First-principles data

r2SCAN predicts that tetragonal V₂AuGa in P4/mmm, no. 123 has a color coordinate L* of 75, an a* coordinate in CIELAB color space of 0.00, a yellowness (b*) of -4 and a CIELAB chroma C* of 4.